Simulation summary

trigonal Cu₂Mg₂Ba₃Sb₄ (P3̄m1, no. 164), barium-site lanthanum (12-fold site), 1 out of 12 by PBEsol (remark: doubtful) => net spin moment of the cell 0.318 μB, largest spin moment on one atom 0.049 μB
cubic Ru₇Sc₄Ge₆ (Im3̄m, no. 229), ruthenium-site manganese (6-fold site), 1 out of 14 by r2SCAN+rVV10 (remark: doubtful) => net spin moment of the cell 1.381 μB
tetragonal AuCsC₂ (P4/mmm, no. 123), carbon-site boron, 1 out of 32 by r2SCAN+D3(BJ) => net spin moment of the cell 1 μB, largest spin moment on one atom 0.189 μB
tetragonal Y₂SrO₄ (I4₁/amd, no. 141), strontium-site sodium, 1 out of 4 by SCAN+rVV10 => net spin moment of the cell 1 μB, largest spin moment on one atom 0.095 μB
β-CuCNS (P6₃mc, no. 186), copper-site mercury, 1 out of 8 by r2SCAN (remark: doubtful) => net spin moment of the cell 0.125 μB, largest spin moment on one atom 0.027 μB
pyrite-type GeN₂, germanium-site bromine, 1 out of 8 by LDA (remark: doubtful) => net spin moment of the cell 0.004 μB, largest spin moment on one atom 0.001 μB
2H-NiBaO₃, oxygen-site silicon, 1 out of 18 by r2SCAN => net spin moment of the cell 4 μB, largest spin moment on one atom 0.805 μB
D03 Fe₃Ge, germanium-site zinc, 1 out of 8 by PBEsol => net spin moment of the cell 42.27 μB, largest spin moment on one atom 2.532 μB
Mg3BN3 (P4/mmm), Si substituting for B, 1 in 8 by PBEsol (remark: doubtful) => net spin moment of the cell 0.328 μB, largest spin moment on one atom 0.105 μB
wolframite-type VInO₄, indium-site hafnium, 1 out of 4 by r2SCAN => net spin moment of the cell 1 μB, largest spin moment on one atom 0.686 μB
orthorhombic In₂PAs (Pmn2₁, no. 31), indium-site germanium (next to 4 As), 1 out of 16 by r2SCAN (remark: doubtful: the moment doesn't fit the electron count, so bands are partly filled on this k-mesh) => net spin moment of the cell 0.777 μB, largest spin moment on one atom 0.081 μB
rhombohedral Fe₂LiKCs₄F₁₂ (R3̄m, no. 166), iron-site lead, 1 out of 4 by PBEsol => net spin moment of the cell 16 μB, largest spin moment on one atom 4.008 μB
trigonal TlGeSbBr₆ (P312, no. 149), neutral lithium interstitial, 27 atoms per supercell by LDA (remark: doubtful) => net spin moment of the cell 0.253 μB, largest spin moment on one atom 0.042 μB
orthorhombic B₃N₂P (C222, no. 21), nitrogen-site oxygen (site 3 of 3), 1 out of 8 by TASK => net spin moment of the cell 0.997 μB, largest spin moment on one atom 0.207 μB
alpha-PbO (P4/nmm), Ag substituting for Pb, 12.5% Ag by r2SCAN => net spin moment of the cell 1 μB, largest spin moment on one atom 0.403 μB
Mg2CdZnS4 (I-42m), Cu substituting for Cd, 1 in 4 by PBEsol => net spin moment of the cell 1 μB, largest spin moment on one atom 0.356 μB
monoclinic ThBaP₂O₈ (C2/c, no. 15), neutral thorium-on-barium antisite defect, 48 atoms per supercell by mTASK => net spin moment of the cell 2 μB, largest spin moment on one atom 1.160 μB
CrVO4-type PVO₄ (Cmcm, no. 63), phosphorus-site tin, 1 out of 6 by r2SCAN (remark: not the ground state) => net spin moment of the cell 11 μB, largest spin moment on one atom 1.642 μB
tetragonal Cs₂TeI₄ (I4/mmm, no. 139), neutral tellurium vacancy, 28 atoms per supercell by PBEsol (remark: doubtful: the moment doesn't fit the electron count, so bands are partly filled on this k-mesh) => net spin moment of the cell 1.002 μB, largest spin moment on one atom 0.203 μB
monoclinic Ag₂KRb₃P₂ (Pm, no. 6), neutral potassium vacancy, 32 atoms per supercell by r2SCAN+rVV10 => net spin moment of the cell 1 μB, largest spin moment on one atom 0.095 μB
trigonal Mo₂W₂STe₇ (P3m1, no. 156), tungsten-site tin (next to 6 Te), 1 out of 6 by r2SCAN+rVV10 (remark: doubtful: the moment doesn't fit the electron count, so bands are partly filled on this k-mesh) => net spin moment of the cell 0.951 μB, largest spin moment on one atom 0.301 μB
monoclinic Al₄Y₄O₁₁ (Pm, no. 6), neutral aluminum vacancy (5-fold site), 38 atoms per supercell by r2SCAN => net spin moment of the cell 1 μB, largest spin moment on one atom 0.037 μB
triclinic YPSe₄ (P1̄, no. 2), selenium-site chlorine (site 1 of 4), 1 out of 16 by r2SCAN+rVV10 => net spin moment of the cell 1 μB, largest spin moment on one atom 0.247 μB
TiMnGaC (P63mc), neutral Mn interstitial, 32-atom cell by HSE06 (remark: doubtful) => net spin moment of the cell 22.38 μB
rhombohedral CoFe₃Nb₂ (R3̄m, no. 166), iron-site nickel, 1 out of 12 by PBEsol (remark: doubtful) => net spin moment of the cell 10.95 μB
rhombohedral Al₂FeBiO₆ (R3, no. 146), neutral oxygen vacancy (4-fold site), 40 atoms per supercell by r2SCAN (remark: not the ground state) => net spin moment of the cell 18 μB, largest spin moment on one atom 3.927 μB
monoclinic Pt₂V₂SSe₇ (Pm, no. 6), selenium-site iodine (site 2 of 7), 1 out of 14 by HSE06+D3(BJ) => net spin moment of the cell 5 μB, largest spin moment on one atom 1.581 μB
trigonal CuNi₂Co₄ (P3m1, no. 156), cobalt-site ruthenium (site 6 of 8), with 12.5% ruthenium by r2SCAN (remark: doubtful) => net spin moment of the cell 15.65 μB
monoclinic ZnCuF₅ (C2/c, no. 15), neutral fluorine vacancy (site 1 of 3), 28 atoms per supercell by r2SCAN+D4 (remark: not the ground state) => net spin moment of the cell 5 μB, largest spin moment on one atom 1.197 μB
berndtite (SnS₂) (P3̄m1, no. 164), tin-site rhenium, 1 out of 9 by LDA+SOC (remark: doubtful) => net spin moment of the cell 0.117 μB, largest spin moment on one atom 0.072 μB, largest orbital moment on one atom, in size 0.029 μB
orthorhombic GaIn₅P₅As (Pmm2, no. 25), neutral phosphorus vacancy (site 1 of 5), 24 atoms per supercell by r2SCAN (remark: doubtful) => net spin moment of the cell 0.482 μB, largest spin moment on one atom 0.066 μB
β-Ga₂Se₃, gallium-site chromium (site 2 of 2), 1 out of 12 by r2SCAN => net spin moment of the cell 3 μB, largest spin moment on one atom 2.973 μB